Simulation summary

formula & symmetry & case & method & remark & result \\
\hline
(110)-oriented α-PdCl2 & - & reaction Pd* + en(g) → Pd(en)* (en = ethylenediamine) at a top Pd atom (originally bonded to 4 Cl), 1.55 nm² cell & RPBE//r2SCAN+rVV10 & not checked against measurements & reaction energy of ligand uptake -0.75 eV \\
bare NiSi (010) substrate (Pnma axes, b < a, c) & - & O atom (bonded to C; one of 5 alike) of intact adsorbed Cr(CO)6, coverage 0.89 per nm² & r2SCAN on r2SCAN+rVV10 geometries & the thin slab distorts; the surface is metastable, as it has a lower form; at best metastable, as a reacted form is lower & O Bader charge (ground state) -1.15 e; Bader charge on O in the core-hole state, including the charge of the hole -0.72 e; adsorbate Bader electron gain in the core-hole state (overstates charge transfer) 0.70; spread of initial-state O 1s binding-energy shifts over like sites (maximum minus minimum) 0.09 eV \\
amorphous InGaZnO4 with 6.9 OH/nm² & - & band of the Ga-O stretch of OH bonded to Ga (the higher in wavenumber of 2 such; one mode per cell) at the reacting site before the step O-HfCl3* + H2O → O-HfCl2(OH)* + HCl (earlier: HfCl4 binds at O-H and loses Cl as HCl), 1.2 nm² cell & r2SCAN+rVV10 & such values missed their lab check in r2SCAN+rVV10; one small patch, and a learned potential made the glass; other bonds also changed, which the equation doesn't show & ω_harm 677 cm^-1; vibrational wavenumber in the harmonic approximation with hydrogen exchanged for deuterium 665 cm^-1 \\
otherwise clean GaN(10-10) & - & reaction SiH2Cl2(g) + NH2* → NH(SiH2Cl)* + HCl(g) (exchange with a surface group; the two bonds swap partners) at a surface Ga atom, a neighbouring N bears H, 1.32 nm² cell & transition-state theory on HSE06-D3(BJ)//r2SCAN+rVV10 & not checked against measurements; a barrierless path may exist; a lower path may exist; the products lie above the transition state & decadic logarithm of the kinetic constant in 1/s for an intermediate crossing the barrier at 700 °C 6.3; decadic logarithm of the kinetic constant in 1/s for an intermediate crossing the barrier at 900 °C 7.7; decadic logarithm of the kinetic constant in 1/s for an intermediate crossing the barrier at 1100 °C 8.7 \\
ferroelectric o-phase (Pca21) ZrO2 (111) layer between two grounded Ru (0001) contacts & - & 6 cation planes thick, hcp Ru strained to fit the film, abrupt single-domain model, polarization counted from cubic fluorite, with 1 O added for each outermost cation at its top interface, polarized toward the top interface & HSE06 band edges on the r2SCAN+rVV10 line-up & this method missed its lab check & electron barrier Φ_e at the interface with negative bound polarization charge 2.04 eV; electron SBH at the interface on the head side of the polarization vector 2.56 eV; hole barrier height for polarization directed away from the interface 3.48 eV; Schottky barrier for holes Φ_Bp (P toward the contact) 2.96 eV \\
bixbyite indium oxide & Ia-3, cubic & substitutional gadolinium impurity at the indium site (Gd_In), C2-symmetric In site, neutral, 1e20 defects/cm³ & r2SCAN + T-matrix and Boltzmann transport & this method missed its lab check & mean phonon-defect scattering rate τ⁻¹ at 0.5 THz from the force-constant perturbation V_K alone 0.0043 ns⁻¹; mean phonon-defect scattering rate τ⁻¹ at 1 THz from the force-constant perturbation V_K alone 0.067 ns⁻¹; mean phonon-defect scattering rate τ⁻¹ at 1.5 THz from the force-constant perturbation V_K alone 0.37 ns⁻¹; mean phonon-defect scattering rate τ⁻¹ at 2 THz from the force-constant perturbation V_K alone 1.6 ns⁻¹; mean phonon-defect scattering rate τ⁻¹ at 3 THz from the force-constant perturbation V_K alone 10 ns⁻¹; mean phonon-defect scattering rate τ⁻¹ at 4 THz from the force-constant perturbation V_K alone 8.5 ns⁻¹ \\
GaSb (F-43m) with Ge on 6.25% of the Sb sites (1.1×10²¹ cm⁻³) & - & periodic array of neutral dopants, at the undoped r2SCAN+rVV10 lattice, no spin-orbit coupling & LAK on r2SCAN geometries & not checked against measurements & E_V − E_F (undoped host with the same number of holes in jellium) 0.387 eV \\
a 4-atom Sb cluster on bare Si(100), with buckled dimers (p(2×2)) & - & unreacted with the surface & rev-vdW-DF2 & the same calculation in r2SCAN+rVV10 missed its lab check & relative energy of the upright or heaped isomer with respect to the flat-lying isomer 0.55 eV \\